Computed values

compound, symmetry, system, theory, net magnetization [μ_B/atom]
lacunar spinel Mo4GaS8, F-43m, -, PBEsol, 0.04
RhCo, P-6m2, "(11-20) surface, 7.9 Å film", PBEsol, 1.25